Computed values

| Formula | Symmetry | Method | Remark | Computed band gap [eV] |
|---|---|---|---|---|
| TbThN2F | #156 | r2SCAN | 4f levels left out | 2.4 |